DFT results

Formula, Space group, System, Theory, Largest spin moment on one atom [μB]
GdMg9Pb4, I4/mcm, -, PBE+U, 7.100
Ni3O5Zn2, R-3m, spins ferromagnetic, DFT (PBE), 1.607
Al2LuO6Ti, P4/mmm, -, PBEsol+U, 0.998
Mn2Mo2O7, Fdd2, -, DFT (r2SCAN), 4.480